DFT results

When KRb3SeSO6 (space group #156) is calculated with DFT (r2SCAN) (remark: doubtful: the cell and its end members may not have kept one structure), the energy relative to the composition-weighted average of K4SeSO6 and Rb4SeSO6 in their P3m1 forms is -13.89 meV per atom.